Simulation summary

Formula	Space group	System	Method	Remark	Result
gaseous SbH2(OSiMe3)	-	name: dihydrido(trimethylsiloxo)antimony	G0W0@ωB97X-D3(BJ)//ωB97X-D3(BJ)	not checked against measurements	vertical ionization energy from occupied level 8 (counted from the HOMO, degenerate levels as one) 13.5 eV; vertical ionization energy from occupied level 9 (counted from the HOMO, degenerate levels as one) 13.9 eV; vertical ionization energy from occupied level 10 (counted from the HOMO, degenerate levels as one) 14.3 eV; vertical ionization energy from occupied level 11 (counted from the HOMO, degenerate levels as one) 14.6 eV; vertical ionization energy from occupied level 12 (counted from the HOMO, degenerate levels as one) 15.9 eV; vertical ionization energy from occupied level 13 (counted from the HOMO, degenerate levels as one) 18.7 eV
(001) facet of SnF4	-	reaction Sn* + 4 F* + 2 NH3(g) → Sn vacancy + SnF4(NH3)2(g) at a top Sn atom (originally bonded to 6 F), 1.65 nm² cell	RPBE//r2SCAN+rVV10	not checked against measurements	total reaction energy per atom removed -0.18 eV
Si2H6* → 2 SiH3* on Cl-precovered Mo(321) (7.2 Cl/nm²)	-	1.11 nm² cell	rev-vdW-DF2	this method missed its lab check on clean surfaces' barriers; the layer rearranges into a higher form than its reference, and a lower one may exist; only an estimate, as no saddle converged	reverse Ea relative to isolated adsorbed products 3.01 eV; TS energy vs. gas-phase reactant -0.70 eV
clean (100) surface of silicon with p(2×2) ordering of buckled dimers	-	surface Si atom (bonded to 3 Si, and to Mo of the adsorbate; 0.4 Å below the adsorbate-free surface's top heavy atom) beside reacted MoO2Cl2 (split into ClMoO2 (on Si) and Cl (on Si)), coverage 0.85 per nm²	PBEsol ΔSCF on r2SCAN+rVV10 geometries	its lab check passed, but had no case like this; other products may be lower	Si 2p3/2 BE (vs. E_vac of the adsorbate-free surface, one-point calibration to experiment) 104.10 eV; ΔBE(Si 2p3/2) vs. the substrate peak -0.24 eV
β-Si3N4	P63/m	C on N's site next to a vacancy of N, on the N site with 3 Si neighbours at a mean 1.73 Å and the N site with 3 Si neighbours at a mean 1.74 Å, net spin 0 μB at charge +2 and 1 μB at charge +1, in a metastable form at charge +1	DD-r2SCAN	one charge is never the lowest (negative U); such barriers missed their lab check, and real ones can be far lower	ΔEb for e⁻ capture (Marcus), initial charge state +2 1.22 eV; classical hole capture barrier at charge +1 from the configuration coordinate diagram 0.02 eV; Marcus barrier for hole capture in charge state +1 0.00 eV
isolated Ni adatom on Rh(111) under 3% biaxial compressive strain	-	-	transition-state theory on PBEsol	not checked against measurements; functionals disagree on its spin; only a scale, as the barrier is under 3 kT	jump rate per path along the easiest diffusion direction at 400 °C 1.8e+11 s⁻¹
GeO2 (rutile, P4₂/mnm, clean (110) surface)	-	top Ge atom (originally bonded to 5 O) carrying 3 hfac (the surface has 3 H on its O atoms), 1.43 nm² cell	r2SCAN+rVV10	a state may be metastable; crowded by its periodic images; sensitive to the slab's thickness	q_Bader(Ge) 2.61 e; total net charge on the ligands (Bader) -1.97 e; Δz(Ge), outward positive 3.26 angstrom; shortest bond distance from the Ge atom to the surface 1.79 angstrom; Nb(Ge–surface), remaining 1
zinc-blende GaAs	F-43m	Ir on Ga's site, charge +1, spin 1/2, about C3v symmetry, nucleus: Ga with 4 As at 2.45 to 2.46 Å, 8.07 Å from the atom with the most spin, mean of 3 alike	r2SCAN on HSE06 geometries	sensitive to the k-mesh; rough, as it's sensitive to the k-mesh; the isotropic part lacks core polarization; in a test radical the isotropic part was over 25% off the all-electron value	A_iso(⁶⁹Ga) 28.4 MHz; Ga-69 dipolar hyperfine constant A_dip (A∥ = A_iso + 2A_dip) 1.16 MHz